{"compound": "AgAl3", "space_group": "P-1", "method": "r2SCAN", "wavelength (dip in reflectance) [nm]": 550, "reflectance (dip in reflectance) [%]": 76}
{"compound": "Ca3MgNi2", "space_group": "C2/m, No. 12", "method": "r2SCAN+rVV10", "wavelength (dip in reflectance) [nm]": 410, "reflectance (dip in reflectance) [%]": 47}
{"compound": "Ba2Mg6Si3", "space_group": "P-62m, No. 189", "method": "r2SCAN", "wavelength (dip in reflectance) [nm]": 450, "reflectance (dip in reflectance) [%]": 47}
{"compound": "Y2Se5", "space_group": "Cmcm", "method": "r2SCAN+rVV10", "wavelength (dip in reflectance) [nm]": 440, "reflectance (dip in reflectance) [%]": 17}
{"compound": "CuS2Sr", "space_group": "P4/nmm, No. 129", "method": "r2SCAN", "wavelength (dip in reflectance) [nm]": 500, "reflectance (dip in reflectance) [%]": 12}
{"compound": "Hf2Ni3Sc", "space_group": "P4/mmm, No. 123", "method": "r2SCAN", "wavelength (dip in reflectance) [nm]": 620, "reflectance (dip in reflectance) [%]": 37}
{"compound": "Cu3La3Mg", "space_group": "Cmcm, No. 63", "method": "r2SCAN", "wavelength (dip in reflectance) [nm]": 390, "reflectance (dip in reflectance) [%]": 41}
{"compound": "CaPtSi2Zn", "space_group": "I-4m2, No. 119", "method": "r2SCAN", "wavelength (dip in reflectance) [nm]": 670, "reflectance (dip in reflectance) [%]": 35}
{"compound": "CuLaNiSn2", "space_group": "P4/nmm, No. 129", "method": "r2SCAN", "wavelength (dip in reflectance) [nm]": 460, "reflectance (dip in reflectance) [%]": 41}
{"compound": "La4Pt2I3", "space_group": "P-3m1", "method": "r2SCAN+rVV10", "wavelength (dip in reflectance) [nm]": 480, "reflectance (dip in reflectance) [%]": 18}
{"compound": "Ba2LaYS4", "space_group": "P2/m", "method": "r2SCAN+rVV10", "wavelength (dip in reflectance) [nm]": 510, "reflectance (dip in reflectance) [%]": 4}
{"compound": "SbTi8", "space_group": "I4/mmm, No. 139", "method": "r2SCAN", "wavelength (dip in reflectance) [nm]": 530, "reflectance (dip in reflectance) [%]": 48}
{"compound": "InNi2Sc", "space_group": "P63/mmc, No. 194", "method": "r2SCAN", "wavelength (dip in reflectance) [nm]": 420, "reflectance (dip in reflectance) [%]": 44}
{"compound": "Ba2AgGa4Ge3", "space_group": "P-4m2", "method": "r2SCAN", "wavelength (dip in reflectance) [nm]": 550, "reflectance (dip in reflectance) [%]": 53}
{"compound": "AsCuLa", "space_group": "P63/mmc, No. 194", "method": "r2SCAN", "wavelength (dip in reflectance) [nm]": 420, "reflectance (dip in reflectance) [%]": 34}
{"compound": "CN3Zr4", "space_group": "Pm-3m, No. 221", "method": "r2SCAN", "wavelength (dip in reflectance) [nm]": 450, "reflectance (dip in reflectance) [%]": 11}
{"compound": "Ca2Pd3PtSn4", "space_group": "P-4m2, No. 115", "method": "r2SCAN", "wavelength (dip in reflectance) [nm]": 400, "reflectance (dip in reflectance) [%]": 30}
{"compound": "Mg3WIr4", "space_group": "P4/mmm", "method": "r2SCAN", "wavelength (dip in reflectance) [nm]": 610, "reflectance (dip in reflectance) [%]": 50}
{"compound": "Mg2AlSi2", "space_group": "P4/mbm", "method": "r2SCAN", "wavelength (dip in reflectance) [nm]": 670, "reflectance (dip in reflectance) [%]": 48}
{"compound": "TmNiC2", "space_group": "Amm2", "method": "r2SCAN", "wavelength (dip in reflectance) [nm]": 420, "reflectance (dip in reflectance) [%]": 31}
{"compound": "In3O6Sn", "space_group": "R-3, No. 148", "method": "r2SCAN", "wavelength (dip in reflectance) [nm]": 590, "reflectance (dip in reflectance) [%]": 0.0}
{"compound": "ordered Sr0.8Ca0.2Au", "space_group": "P4/mmm, No. 123", "method": "r2SCAN", "wavelength (dip in reflectance) [nm]": 480, "reflectance (dip in reflectance) [%]": 22}
{"compound": "In9Sn2Sr3", "space_group": "Immm, No. 71", "method": "r2SCAN", "wavelength (dip in reflectance) [nm]": 620, "reflectance (dip in reflectance) [%]": 62}
{"compound": "AuGa3Sr", "space_group": "I4mm, No. 107", "method": "r2SCAN", "wavelength (dip in reflectance) [nm]": 410, "reflectance (dip in reflectance) [%]": 50}